DFT results

| Compound | Symmetry | Case | Theory | Remark | Energy difference ΔE with respect to the C2/m arrangement having 44% dissimilar-atom pairs [meV atom⁻¹] |
|---|---|---|---|---|---|
| TaNbW₂ | No. 15 | - | revTPSS | doubtful: it includes the strain energy of another functional's geometry | -0.770 |
| Sc₂AlN₃ | No. 71 | - | RPBE | doubtful: it includes the strain energy of another functional's geometry | 14.05 |
| TaNb2C3 | Cm | - | WC | doubtful: it includes the strain energy of another functional's geometry | -0.089 |
| Sc₂InN₃ | No. 12 | C2/m-ordered, unlike-pair fraction 39% | WC | doubtful: it includes the strain energy of another functional's geometry | -0.516 |
| Zr₃CN₂ | No. 164 | - | WC | doubtful: it includes the strain energy of another functional's geometry | 8.676 |